Calculated properties

Within DFT (r2SCAN), lattice diffusion of Ta in fcc Rh (remark: this method missed its lab check) is found to have a relative energy of substitutional Ta, referenced to the most stable Ta state there of 0.00 eV and an energy of the Ta_Rh–V_Rh pair relative to the most stable Ta state there of 1.70 eV.
Within HSE06 ΔSCF on r2SCAN+rVV10 geometries, a surface Zn atom (bonded to 4 O; 1.2 Å below the adsorbate-free surface's top heavy atom; one of 2 alike) beside intact adsorbed ClF3 on hydroxylated w-ZnO(0001) with a bridging OH coverage of 5.6 nm⁻² (areal coverage of 0.92 per square nanometer) (remark: its lab check passed, but had no case like this; the slab has an unscreened polarization field; partly dissociated, with a bond stretched by over 18%; the slab's own field lowers the top's lines by roughly 0.2 eV against the substrate's; its calibration, in a metal, may not carry over; at best metastable, as a reacted form is lower; a bond of the surface opens) is found to have a Zn 2p3/2 binding energy (referenced to the vacuum level of the adsorbate-free surface, calibrated to one measured line) of 1024.77 eV.
oxygen vacancy near the Al$_{2}$SiO$_{5}$/GaN(0001) interface (1.5 Å into amorphous Al$_{2}$SiO$_{5}$ from interface 2 (N face, (000$\bar{1}$), of GaN against Al$_{2}$SiO$_{5}$), site bonded to 2 Al + 1 Si) was studied in TASK (remark: one site in one model; one charge is only metastable; the defect moves or rebonds away from this site; its rebonding leaves an atom further out short of a bond; a lower structure may be missing; the same calculation in HSE06 missed its lab check), where its (+2/+1) charge transition level above the VBM of GaN equals 3.99 eV.
A Mg–H defect pair (Mg$_{\mathrm{Ti}}$–H$_{\mathrm{i}}$) in rutile TiO$_{2}$ [P4$_{2}$/mnm, No. 136] (charge -1, atom: Mg with 6 O at 2.02 to 2.07 Å, part of the defect) was studied in r2SCAN ΔSCF (remark: such values missed their lab check, which had only other elements; the frozen core may make Mg's shifts 10 to 20% too large), where its Mg 2p BE shift referenced to the magnesium-on-titanium defect with charge -2 equals 0.04 eV, its initial-state Mg 2p binding-energy shift with respect to the Mg_Ti defect with charge -2 equals 0.01 eV and its final-state contribution to the Mg 2p core-level shift relative to Mg on the Ti site in charge state -2 equals 0.03 eV.
The etch step (*O)3SiCl + HF(g) → (*O)2SiClF + *OH (HF breaking the Si-O back bond) on SiO$_{2}$(101) (α-cristobalite, 4.9 Cl/nm²) (supercell cross-section 1.63 nm²) was studied in HSE06-D3(BJ)//r2SCAN+rVV10 (remark: not checked against measurements), where its binding energy of the reactant to the surface (negative if bound) equals -0.19 eV, its relative energy of the product (separated reactants = 0) equals 0.64 eV and its product energy relative to the separated reactants at the best site found equals -0.22 eV.
An In atom (bonded to 5 O and 1 H; to 5 O without the defect; 1.87 Å from the defect) at an O vacancy holding one H (charge +1; as H on metal; the missing O was bonded to 1 In and 2 Zn; nearest metals Zn at 1.9 Å, In at 1.9 Å, Zn at 1.9 Å, Ga at 3.5 Å and Ga at 3.7 Å) in amorphous In-Ga-Zn oxide (In:Ga:Zn = 1:2:1) was studied in LAK on r2SCAN geometries (remark: such values missed their lab check, which had only other elements; a learned potential made the glass; includes a lasting rearrangement of the glass; the sign means little, as η is near 1), where its ¹¹⁵In quadrupolar coupling constant C_Q equals 139 MHz.
Within PBEsol on HSE06 geometries, Sn on Ga's site next to a vacancy of N in wurtzite GaN [P63mc] (charge +1, spin 1/2, about C1 symmetry, nucleus: Ga with 4 N at 1.93 to 1.95 Å, 3.13 Å from the atom with the most spin) (remark: the isotropic part lacks core polarization) is found to have a ⁶⁹Ga isotropic hyperfine coupling of 65.4 MHz and an anisotropic part (A∥ − a$_{iso}$)/2 of the ⁶⁹Ga hyperfine interaction of 2.59 MHz.
Within r2SCAN+rVV10//rev-vdW-DF2, the reaction Ti(CH3NCH2)(N(CH3)2)2(Cp)* → Ti(N(CH3)2)2(Cp)* + CH3NCH2* on Si/Ti-terminated C54-TiSi2(131) (axes a < b < c) (remark: this method puts whole depositions too far uphill; a bond is so stretched that an adsorbate may be little more than its pieces) is found to have a reaction energy with each species adsorbed separately of -1.89 eV.
O_i near the a-HfO$_{2}$/a-Al$_{2}$O$_{3}$ interface (d = 1.7 Å from interface 1 into a-Al$_{2}$O$_{3}$, first shell: 2 Al / 1 Hf (charge +2), 3 Al (charge -2)) was studied in HISS (remark: one site in one model; shallow levels aren't counted; includes a wider rearrangement of the stack; the defect moves or rebonds away from this site; its depth differs with its charge), where its stable defect charge at E$_{F}$ − E$_{V}$ = 0, with E$_{V}$ that of a-HfO$_{2}$ equals 2 e and its q at E$_{F}$ = E$_{CBM}$ of amorphous HfO$_{2}$ equals -2 e.
F on O's site next to P on Si's site in ZrSiO4 [I41/amd] (charge +1, spin 1/2, about Cs symmetry, nucleus: O with 1 P at 1.54 Å and 2 Zr at 2.27 to 2.28 Å, 1.54 Å from the atom with the most spin) was studied in hybrid DFT (HSE06) (remark: this charge is never the stable one), where its smallest-magnitude principal value of the ¹⁷O hyperfine tensor equals -41.5 MHz, its ¹⁷O HFC principal value A$_{ii}$ (second largest in magnitude) equals -43.4 MHz, its ¹⁷O HFC principal value A$_{ii}$ (greatest in magnitude) equals -88.3 MHz and its core spin-polarisation contribution to A$_{iso}$(¹⁷O) equals 10.8 MHz.
Os [P6$_{3}$/mmc, No. 194] was studied in DFT (r2SCAN), where its c equals 4.316 angstrom. Experiment gives Os (P63/mmc) a = 2.73, c = 4.31 Å (hcp, 298 K).
The reaction Si-H + HBr → Si-Br + H2 of one molecule with one Si-H bond in a-SiCN:H with 21 at.% H (modeled as Si$_{46}$N$_{32}$C$_{26}$H$_{28}$) (evaluated at one typical 1.5 Å bond, with the attacked Si centre forming one Si–H bond (1.50 Å) and three Si–C bonds (1.78, 1.82, 1.97 Å), and the displaced H linked to 1 Si) was studied in r2SCAN on r2SCAN+rVV10 geometries (remark: barely checked against measurements; the glass is a bond-switching model; other bonds change too; this glass's gap and easiest reactions may be those of defects; probably about 0.2 eV too low, to judge by coupled cluster on molecules), where its energy of the transition state with respect to the separated reactants (free molecule and glass) equals 1.05 eV and its activation energy relative to the molecule's lowest-energy state next to the bond equals 1.21 eV.
Within DFT (r2SCAN), a Zn atom (bonded to 5 O; 2.64 Å from the defect) at interstitial H (charge +1; as a hydroxyl; nearest metals Zn at 2.4 Å, Zn at 2.5 Å, Zn at 2.5 Å, Zn at 2.6 Å and Zn at 2.6 Å) in amorphous In-Zn oxide (In:Zn = 1:5) (remark: such values missed their lab check; a learned potential made the glass; includes a lasting rearrangement of the glass) is found to have a ⁶⁷Zn quadrupolar coupling constant C_Q of 15.6 MHz and an asymmetry parameter of the nuclear quadrupole interaction of 0.46.
The reaction Ta-N + H2S → Ta-SH + H-N of one molecule with one Ta-N bond in amorphous Ta3N5 (at one 1.94 Å bond picked for a low product, with the attacked Ta bonded to 5 N, and the leaving N to 3 Ta at angles of 100° and 102° to the bond) was studied in PBE0-D3(BJ) on r2SCAN+rVV10 geometries (remark: a learned potential made the glass; the molecule falls apart with no barrier; the attacked bond doesn't fully break), where its theoretical band gap E$_{g}$ of the simulation cell (Γ point, product) equals 2.97 eV.
Within rev-vdW-DF2, the atomic N adsorbate on the Mo(111) slab (N coverage 9.7 atoms/nm² (5 per cell), most weakly bound adatom at its most stable site, the rest staying adsorbed) (remark: the layer reconstructs the surface, and other reconstructions may be lower) is found to have a wavenumber ν̃ of the lowest of three localised nitrogen vibrations in a static lattice of 234 cm-1, a wavenumber ν̃ of the second highest of three localised nitrogen vibrations in a static lattice of 506 cm-1 and a N local vibrational mode (LVM) frequency, highest of three, host frozen of 666 cm-1.
the dissociation of adsorbed SiH$_{3}$N(CH$_{3}$)$_{2}$ into adsorbed N(CH$_{3}$)$_{2}$ and SiH$_{3}$ on Ni/Si-terminated NiSi(010) (lattice parameters b < a < c) was studied in r2SCAN+rVV10//rev-vdW-DF2 (remark: the same calculation in rev-vdW-DF2 missed its lab check), where its intrinsic activation energy of the surface step, from the adsorbed reactant equals 0.47 eV and its apparent activation energy relative to the gas-phase reactant equals -1.58 eV.